We ran r2SCAN on the Ge_{In} defect in AlInCu2Te4 [I-4, no. 82] (1 in 5) and found that its substitution energy E_sub is 1.6 eV.
When the Se_{Sb} defect (site 1 of 8) in AlGa4In3Sb8 [Pm, no. 6] (1 in 16) is calculated with PET-MAD-S 1.6 (machine-learned potential), the substitution energy E_sub is -0.4 eV.
When a (100)-oriented CoFeMn2 surface [I-4m2, no. 119] (3.5 Å film) is calculated with PBEsol, the net magnetic moment μ is 2.8 μB per atom.
When a neutral O interstitial in FeOBr [P2/c] (24-atom cell) is calculated with r2SCAN+rVV10, the calculated widest gap in the density of states around EF is 1.191 eV and the calculated electronic gap between occupied and empty levels is 1.191 eV.
We ran HSE06 on the (001) surface of YbNiGa [Pnma] (3.7 Å film) (remark: doubtful: it includes the strain energy of another functional's geometry) and found that its γ_surf is 0.9 J/m².
When a (001)-oriented SbP5 surface [P21/m, no. 11] (16.3 Å film) is calculated with rVV10 (remark: doubtful: it includes the strain energy of another functional's geometry), the γ_surf is 0.6 J/m².
When the Ge_{Pd}× defect (4-fold site) in Pd2CaGeSi [P4/nmm, no. 129] (40-atom cell) is calculated with r2SCAN+SOC, the electronic DOS in a window of about ±0.4 eV centered on the Fermi energy is 0.403 states/eV per atom.
When the Ga_{In} defect (site 3 of 3) in In5Sc3 [Cmmm, no. 65] (1 in 20) is calculated with optPBE-vdW, the electronic DOS in a window of about ±0.4 eV centered on the Fermi energy is 0.650 states/eV per atom.
We ran r2SCAN on Mo substituting for Cr in quaternary Heusler CrFeCoGa [F-43m] (1 in 8) (remark: doubtful) and found that its electronic DOS in a window of about ±0.4 eV centered on the Fermi energy is 0.463 states/eV per atom, its spin polarization around the Fermi energy is 59.42 %, its cell spin magnetic moment is 15.81 μ_B and its largest single-site spin moment (m_max) is 2.683 μ_B.
When the Vac_{Cu}× defect in SnCuAgTe3 [P21/m, no. 11] (24-atom cell, from the pure elements) is calculated with PET-OMat-S (machine-learned potential), the E_form is 0.3 eV.
We ran PBEsol on the Vac_{Mg}× defect (4-fold site) in Al4Zn4Mg5 [P-1, no. 2] (26-atom cell, from the pure elements) and found that its E_form is 1.0 eV.
We ran PET-MAD-S 1.6+D3(BJ) (machine-learned potential) on the Ga_{Sn} defect (site 1 of 2) in SnZrS4 [P1, no. 1] (1 in 4) and found that its substitution energy E_sub is 0.9 eV.
When Al4GaInSb6 [Pm, no. 6] is calculated with LDA, the calculated widest gap in the density of states around EF is 0.524 eV and the calculated electronic gap between occupied and empty levels is 0.524 eV.
When the Mn_{Ti} defect in TiMg2O4 [P4122, no. 91] (1 in 4) is calculated with HSE12, the calculated widest gap in the density of states around EF is 4.608 eV, the calculated electronic gap between occupied and empty levels is 4.608 eV, the cell spin magnetic moment is 3 μ_B and the largest single-site spin moment (m_max) is 3.031 μ_B.
When the Vac_{Cr}× defect in CrHgF6 [R-3, no. 148] (32-atom cell, from the pure elements) is calculated with r2SCAN+rVV10, the E_form is 14.3 eV.
We ran r2SCAN+SOC on Bi substituting for Mo in A15 Mo3Al [Pm-3n] (1 in 24) and found that its electronic DOS in a window of about ±0.4 eV centered on the Fermi energy is 0.517 states/eV per atom.